Simulation summary

tetragonal Ta-Hf-W-Mo compound TaHfWMo in No. 99, on the lattice of TaNbWMo by r2SCAN -> in-plane ρλ product 5.104 10⁻¹⁶ Ω m², bulk resistivity × MFP, c direction 5.350 10⁻¹⁶ Ω m²
tetragonal Ca-La-In compound CaLa2In in No. 123 by PBEsol -> mass density 5.531 g/cm3, average nearest-neighbor distance 3.372 Å, lattice parameter a 4.180 Å, lattice parameter c 7.434 Å, average In-site bond length (8 nearest neighbors) 3.372 Å